First-principles data

Compound & Symmetry & System & Theory & Remark & Result \\
\hline
Ga3Al5P8 & Amm2 & Si substituting for P (site 5 of 6), 1 in 16 & r²SCAN & doubtful & total magnetic moment per cell 0.333 μ_B; maximum site-projected spin moment 0.077 μ_B \\
Rb3KNa2Bi2 & P3m1 & Se substituting for Bi (site 1 of 2), 1 in 8 & HSE06 & - & total magnetic moment per cell 1 μ_B; maximum site-projected spin moment 0.010 μ_B \\
Sr4CaO5 & I4/m & Cu substituting for Ca, 1 in 4 & r2SCAN+D3(BJ)-ATM & - & total magnetic moment per cell 1 μ_B; maximum site-projected spin moment 0.611 μ_B \\
CuZn₂AlTe₄ & I4̄2m & substitutional Pb impurity at the Al site (PbAl), on 1 of 5 sublattice sites & SOGGA & doubtful: the k-mesh, or the interpolation on it, may be too coarse & total magnetic moment per cell 0.242 μ_B; maximum site-projected spin moment 0.022 μ_B \\
ordered PbS₀.₅Se₀.₂₅Te₀.₂₅ & P4mm & substitutional Sb impurity at the Te site (SbTe), on 1 of 4 sublattice sites & BEEF-vdW & doubtful: the moment doesn't fit the electron count, so bands are partly filled on this k-mesh & total magnetic moment per cell 0.557 μ_B; maximum site-projected spin moment 0.080 μ_B \\
chalcopyrite AgAlTe₂ & - & substitutional Sc impurity at the Ag site (ScAg), on 1 of 10 sublattice sites & r2SCAN+D3(BJ)-ATM & doubtful: the moment doesn't fit the electron count, so bands are partly filled on this k-mesh & total magnetic moment per cell 1.75 μ_B; maximum site-projected spin moment 0.865 μ_B \\
BaHBr₂ & P2/m & neutral Br vacancy (VBr) (14-fold site), 32-site supercell & PBEsol & - & total magnetic moment per cell 1 μ_B; maximum site-projected spin moment 0.042 μ_B \\
ordered InAs₀.₇₅Sb₀.₂₅ & P4̄m2 & substitutional Sn impurity at the As site (SnAs) (site 2 of 2), on 1 of 12 sublattice sites & mBEEF & doubtful & total magnetic moment per cell 0.500 μ_B; maximum site-projected spin moment 0.107 μ_B \\
L12 FePd₃ & Pm3̄m & substitutional Rh impurity at the Fe site (RhFe), on 1 of 8 sublattice sites & HSE06 & doubtful & total magnetic moment per cell 33.07 μ_B \\
MnNiF₆ & R3̄ & substitutional Ti impurity at the Mn site (TiMn), on 1 of 4 sublattice sites & r2SCAN+rVV10 & - & total magnetic moment per cell 17 μ_B; maximum site-projected spin moment 2.648 μ_B \\
CoN₂O₂I & Pnma & substitutional C impurity at the N site (CN) (site 1 of 2), on 1 of 16 sublattice sites & HSE06+D3(BJ) & - & total magnetic moment per cell 1 μ_B \\
Ba2LaCo2TaO8 & P4/mmm & neutral O vacancy (next to 1 Ta), 28-atom cell & N12-SX & - & total magnetic moment per cell 6.001 μ_B; maximum site-projected spin moment 2.539 μ_B \\
Ca2Ga2O5 & Ima2 & Cd substituting for Ga (4-fold site), 25% Cd & PBEsol & doubtful: the moment doesn't fit the electron count, so bands are partly filled on this k-mesh & total magnetic moment per cell 0.625 μ_B; maximum site-projected spin moment 0.133 μ_B \\
MgCdTe2 & Pmc21 & Bi substituting for Mg, 1 in 8 & PBEsol & doubtful: the moment doesn't fit the electron count, so bands are partly filled on this k-mesh & total magnetic moment per cell 0.750 μ_B; maximum site-projected spin moment 0.279 μ_B \\
ordered Ga₀.₆₂₅Al₀.₃₇₅N & R3m & substitutional Eu impurity at the Al site (EuAl) (site 2 of 3), doped with 11.1% europium & r²SCAN & - & total magnetic moment per cell 6 μ_B; maximum site-projected spin moment 6.045 μ_B \\
zircon LuVO₄ & - & substitutional W impurity at the Lu site (W_{Lu}), doped with 16.7% tungsten & vdW-DF-cx & doubtful: the moment doesn't fit the electron count, so bands are partly filled on this k-mesh & total magnetic moment per cell 2.245 μ_B; maximum site-projected spin moment 0.758 μ_B \\
ZrO2 & Pca21 & Ca substituting for Zr, 1 in 8 & PBEsol & - & total magnetic moment per cell 2 μ_B; maximum site-projected spin moment 0.368 μ_B \\
RbBe4As3 & P4/mmm & neutral As vacancy (8-fold site), 64-atom cell & r2SCAN+D3(BJ)-ATM & - & total magnetic moment per cell 1 μ_B; maximum site-projected spin moment 0.040 μ_B \\
RbFeGaF₆ & P312 & neutral interstitial Rb (Rbᵢ), 27-site supercell & BLYP & - & total magnetic moment per cell 11.05 μ_B; maximum site-projected spin moment 3.463 μ_B \\
ordered Mg₀.₅Zn₀.₅S₀.₅Se₀.₅ & Cm & substitutional Cu impurity at the Zn site (CuZn) (site 1 of 3), on 1 of 9 sublattice sites & r²SCAN & - & total magnetic moment per cell 1 μ_B; maximum site-projected spin moment 0.357 μ_B \\
benitoite-type BaSi₄O₉ & - & substitutional Au impurity at the Si site (AuSi) (6-fold site), on 1 of 8 sublattice sites & r2SCAN+rVV10 & - & total magnetic moment per cell 1 μ_B; maximum site-projected spin moment 0.418 μ_B \\
orthorhombic MgGeN₂ & - & substitutional Sc impurity at the Ge site (ScGe), on 1 of 8 sublattice sites & r²SCAN & - & total magnetic moment per cell 0.930 μ_B; maximum site-projected spin moment 0.202 μ_B \\
ordered InSe₀.₇₅S₀.₂₅ & R3m & substitutional Pb impurity at the In site (PbIn) (site 1 of 4), on 1 of 16 sublattice sites & rVV10 & doubtful: the moment doesn't fit the electron count, so bands are partly filled on this k-mesh & total magnetic moment per cell 0.630 μ_B; maximum site-projected spin moment 0.085 μ_B \\
GaS & R3̄m & substitutional Rh impurity at the Ga site (RhGa), on 1 of 14 sublattice sites & TASK & - & total magnetic moment per cell 2 μ_B; maximum site-projected spin moment 1.214 μ_B \\